formula & symmetry & case & functional & lowest optical phonon at the zone centre (negative if imaginary) [cm⁻¹] \\
\hline
InGaPAs & R3m, No. 160 & -0.75% (0001) biaxial strain & GFN1-xTB (tight binding) & 33.96 \\
CdMg4SeTe4 & R-3m & - & MACE-MPA-0 (machine-learned potential) & 30.11 \\
Cd6S2Se3Te & P3m1, No. 156 & - & GGA-PBEsol & 15.60 \\
HfTlAlP2 & P-4m2, No. 115 & - & PET-OMAD-S (machine-learned potential) & 50.45 \\